Simulation summary

Compound	System	Method	Electron affinity [eV]
alpha-Bi2Se3	two-dimensional structure, number of layers: 2	LDA	5.4